DFT results

[GGA-PBEsol] Zn2AgGa in P4/mmm (remark: doubtful: the cell is unstable against strain in DFT): elastic constant C11 = 134.1 GPa, elastic constant C12 = 62.31 GPa, elastic constant C13 = 63.95 GPa, elastic constant C33 = 130.8 GPa, elastic constant C44 = -24.30 GPa
[PBEsol+D3(BJ)] NaSr2O6I in R-3, #148 (remark: doubtful: the cell is unstable against strain in DFT): elastic constant C11 = 134.3 GPa, elastic constant C12 = 77.26 GPa, elastic constant C13 = 54.41 GPa, elastic constant C33 = 155.4 GPa, elastic constant C44 = 9.20 GPa